{"compound": "reidite (ZrSiO₄)", "space_group": "I4₁/a", "system": "Li_{Zr}, 1 in 8", "method": "DFT-PBEsol", "substitution energy [eV]": 11.56}
{"compound": "Co₅NiAg₂ intermetallic", "space_group": "Cm", "system": "neutral V_{Ag} (next to 2 Ag and 11 Co), 24-atom cell", "method": "DFT-PBEsol", "mean outward shift of the defect site's first shell of neighbours [Å]": -0.045, "largest shift of a host atom [Å]": 0.122}
{"compound": "Hf₂NiCu₃Ga₂ intermetallic", "space_group": "P3m1", "method": "hybrid DFT (HSE06)", "density of states within about 0.4 eV of the Fermi level [states/eV per atom]": 0.316}
{"compound": "Ca₂Ag₄Al₅ intermetallic", "space_group": "Fmmm", "system": "neutral V_{Ca}, 33-atom cell, from the pure elements", "method": "DFT-PBEsol", "defect formation energy [eV]": 2.86}
{"compound": "bct Pa", "system": "Sc_{Pa}, 1 in 32", "method": "DFT (r2SCAN)", "lattice constant a [Å]": 3.922, "lattice constant c [Å]": 3.173, "mean distance from the doped site to its 10 nearest neighbours [Å]": 3.210, "change in volume per atom [%]": -0.181}
{"compound": "CaCu₄Zn₄ intermetallic", "space_group": "I4/m", "system": "(101) surface, 3.8 Å film", "method": "HSE03", "remark": "doubtful", "density of states within about 0.2 eV of the Fermi level [states/eV per atom]": 0.191}
{"compound": "Hg₃Zn₂Te₅ (mercury zinc telluride)", "space_group": "Cm", "system": "Ga_{Zn}, 1 in 6", "method": "DFT-PBEsol", "remark": "doubtful", "substitution energy [eV]": 0.73}
{"compound": "Ca₂NbN₃ (calcium niobium nitride)", "space_group": "C2/c", "method": "DFT (LDA)", "calculated smallest direct gap [eV]": 1.412}
{"compound": "Al₃InBAs₅", "space_group": "R3m", "method": "PET-OMAD-S (machine-learned potential)", "energy of formation [eV per atom]": -0.14}
{"compound": "VB₃ (vanadium boride)", "space_group": "C2/m", "system": "neutral Vac_{B} (3-fold site), 24-atom cell, V-rich", "method": "rMS-RPBEl", "remark": "doubtful: it includes the strain energy of another functional's geometry", "defect formation energy [eV]": 1.77}
{"compound": "Pb₃Sn₂Se₅ (lead tin selenide)", "space_group": "R3̄m", "system": "(112̄0) surface, 4.3 Å film", "method": "DFT (r2SCAN)", "surface energy [J/m²]": 0.18}
{"compound": "K₂CuSb (potassium copper antimonide)", "space_group": "Cmcm", "method": "SOGGA", "shear modulus (Hill average) [GPa]": 9.10, "Young's modulus (Hill average) [GPa]": 23.69, "Poisson's ratio (Hill average)": 0.302, "longitudinal speed of sound in a polycrystal [km/s]": 3.026, "transverse speed of sound in a polycrystal [km/s]": 1.611, "elastic Debye temperature [K]": 170.2}
{"compound": "AlIn₇As₅Sb₃", "space_group": "Pm", "system": "neutral In_{As} (site 3 of 5), 32-atom cell, from the pure elements", "method": "r2SCAN+D3(BJ)-ATM", "remark": "doubtful: it includes the strain energy of another functional's geometry", "defect formation energy [eV]": 2.02}
{"compound": "TiHf₂S₅Se", "space_group": "Cm", "method": "rVV10", "energy of formation [eV per atom]": -1.54}
{"compound": "V3Mn4Ga", "space_group": "Pmmm", "system": "Pb substituting for Ga, 1 in 4", "method": "optPBE-vdW", "remark": "doubtful: the result may owe much to the strain of another method's geometry", "density of states within about 0.4 eV of the Fermi level [states/eV per atom]": 0.830, "spin polarisation near the Fermi level [%]": 2.30, "net spin moment of the cell [μB]": 14.55, "largest spin moment on one atom [μB]": 2.278}
{"compound": "ScCu2Al", "space_group": "Fm-3m", "system": "Ta substituting for Sc, 1 in 8", "method": "DFT-PBEsol", "density of states within about 0.4 eV of the Fermi level [states/eV per atom]": 0.331}
{"compound": "ScMnCo₂C (scandium manganese cobalt carbide)", "space_group": "P4/mmm", "method": "DFT (r2SCAN)", "calculated band gap [eV]": 0.00}
{"compound": "K₂TeI₃Br", "space_group": "Fmm2", "method": "hybrid DFT (HSE06)", "bulk modulus [GPa]": 8}
{"compound": "Al₃In₄P₄As₃", "space_group": "P1", "system": "neutral P_{In} (site 4 of 4), 28-atom cell, from the pure elements", "method": "MACE-MPA-0 (machine-learned potential)", "defect formation energy [eV]": 1.94}
{"compound": "MoCoGe₄ (molybdenum cobalt germanide)", "space_group": "Pmc2₁", "method": "DFT (r2SCAN)", "density of states within about 0.4 eV of the Fermi level [states/eV per atom]": 0.382}
{"compound": "Li₃OsO₄ (lithium osmium oxide)", "space_group": "C2/m", "system": "(010) surface, 7.2 Å film", "method": "DFT (r2SCAN)", "remark": "not the ground state", "largest spin moment on one atom [μB]": 1.329}
{"compound": "Cd3Zn2SeTe4", "space_group": "Imm2", "system": "(010) surface, 8.8 Å film", "method": "hybrid DFT (HSE06)", "ionization potential [eV]": 5.73}
{"compound": "BaHfAs2", "space_group": "R-3m", "system": "(11-20) surface, 10.0 Å film", "method": "HISS+SOC", "remark": "doubtful", "calculated band gap [eV]": 0.27}
{"compound": "Rh₃Pt₅ intermetallic", "space_group": "I4/mmm", "method": "SOGGA11", "density of states within about 0.4 eV of the Fermi level [states/eV per atom]": 1.598}